DFT results

formula  space group  system  measured  theory  remark  result
cubic K2SnCl6  Fm-3m  +1% uniaxial strain along [111]  -  SCAN  -  computed smallest direct gap 2.941 eV
In4NSb3  Amm2  -  -  PET-OMAD-S (machine-learned potential)  -  formation energy 0.1 eV per atom
PbO  -  sheet, +2% uniaxial strain along a shortest lattice vector  -  DFT (PBEsol)  -  mean distance to the nearest neighbour 2.308 Å; height between the outermost atoms 2.396 Å; shortest distance from Pb to its first shell of neighbours 2.308 Å; longest distance from Pb to its first shell of neighbours 2.330 Å; transverse strain in the plane -2.035 %
CsCl-type ruthenium monosilicide  -  -  -  DFT (r2SCAN)  -  volume 12 Å³ per atom
NaMgBi  P4/nmm  -  -  PET-OMAD-S (machine-learned potential)  -  elastic constant C44 10.85 GPa; Poisson's ratio (Hill average) 0.261; longitudinal speed of sound in a polycrystal 2.922 km/s; transverse speed of sound in a polycrystal 1.662 km/s; elastic Debye temperature 179.9 K
Ir2NiAgAl4  Cmmm  -  -  DFT (PBEsol)  -  density 10.09 g/cm³; mean distance to the nearest neighbour 2.568 Å; lattice constant a 6.050 Å; lattice constant b 12.25 Å; lattice constant c 2.927 Å; mean distance from the Ag site to its 8 nearest neighbours 2.700 Å
Sr2TiNbO6  P4/mmm  -  -  DFT (r2SCAN)  -  density of states within about 0.2 eV of the Fermi level 0.204 states/eV per atom
Zn6S5Se  P-4m2  +4.5% uniaxial strain along [110]  -  DFT (r2SCAN)  doubtful: it includes the strain energy of another functional's geometry  energy relative to the unstrained cell 5.557 meV/atom
AlB5N4P2  P3m1  -  -  DFT (LDA)  doubtful  density of states within about 0.4 eV of the Fermi level 0.120 states/eV per atom
InGa4AlSb6  R3  -  -  PET-OMat-S+D3(BJ) (machine-learned potential)  -  bulk modulus 48 GPa
Zr3Al3C5  P63/mmc  -  -  DFT (PBE)  -  density of states within about 0.4 eV of the Fermi level 0.094 states/eV per atom
scandium aluminate  R3c  +1.6% biaxial (0001) strain at constant perpendicular cell length  -  rigid-ion Morse (force field)  -  energy relative to the unstrained cell 8.836 meV/atom; mean in-plane stress, positive in tension 8.459 GPa
4H-copper  P63/mmc  ε_[11-20] = +1%, uniaxial  -  GFN1-xTB (tight binding)  -  energy relative to the unstrained cell 0.137 meV/atom; uniaxial stress, positive in tension 0.570 GPa
TiHfCN  P4/mmm  -  -  RPBE  -  formation energy -1.3 eV per atom
LaLuY2O6  Pm  -3% uniaxial strain along [010]  -  hybrid DFT (HSE06)  -  computed band gap 5.3 eV
ZnSnO2  P4mm  -  -  HSE06@PBE  -  computed smallest direct gap 2.471 eV
arsenic tritelluride  -  2D sheet  -  LDA+SOC  -  electron affinity 4.4 eV
BaCdAsF  P4/nmm  -  -  DFT (PBEsol)  -  hole mass (harmonic mean over directions) 0.348 m_e
Tl4Cl3Br  Pmmm  -  -  DFT (LDA)  -  computed band gap 1.3 eV
B2 CoFe  -  -  a = 2.855 Å (CsCl type (B2)), density = 8.23 g/cm³ (wairauite, calculated from X-ray cell)  DFT (PBEsol)  -  lattice constant a 2.798 Å; density 8.701 g/cm³; mean distance to the nearest neighbour 2.423 Å
Sn3Ge2SiN8  Pm  ε_[100] = +0.75%, uniaxial  -  RPBE  -  mean electron effective mass 0.20 electron masses
GaSc2Al3N6  Amm2  -  -  mBJ  -  hole mass (harmonic mean over directions) 0.509 m_e
B2NP  R3m  -  -  DFT (PBEsol)  -  bulk modulus 222 GPa
NbWS4  Cm  under biaxial strain of +2% in the (100) plane  -  r2SCAN+D3(BJ)  -  density of states within about 0.2 eV of the Fermi level 0.372 states/eV per atom; energy relative to the unstrained cell 12.45 meV/atom; mean in-plane stress, positive in tension 5.317 GPa
BaPbZr2O6  Pmm2  under uniaxial strain of +3% in the [001] direction, other dimensions fixed  -  vdW-DF  -  computed smallest direct gap 3.468 eV
PbSnAs2  R3m  +1.6% biaxial (0001) strain at constant perpendicular cell length  -  PBE+D3(BJ)  -  energy relative to the unstrained cell 3.902 meV/atom; mean in-plane stress, positive in tension 1.249 GPa
2H-aluminium phosphide  -  ε_[1-100] = +1%, uniaxial  unstrained AlP (zinc-blende, F-43m): electronic permittivity = 7.5  PBE+D4  -  mean electronic relative permittivity 8.210
Y4PSe3  Pm-3m  -  -  DFT (PBEsol)  -  computed band gap 0.0 eV
GeSiC2  P-6m2  ε_[0001] = -0.5%, uniaxial  -  PBE+D3(BJ)  -  lowest optical phonon at the zone centre (negative if imaginary) 48.06 cm⁻¹; mean electronic relative permittivity 9.266; long-wavelength refractive index (mean over directions) 3.044
Sc5AlN6  P31m  -  -  DFT (LDA)  doubtful: it includes the strain energy of another functional's geometry  formation energy -2.0 eV per atom
SiSb  P6/mmm  -  -  DFT (r2SCAN)  -  density of states within about 0.2 eV of the Fermi level 0.462 states/eV per atom; mean Fermi velocity 14.05 10⁵ m/s
SnCdS2  R-3m  lattice fixed to that of SnGeS2  -  DFT (PBE)  doubtful: the gap is so narrow that the bands may be crossed or inverted  computed smallest direct gap 0.754 eV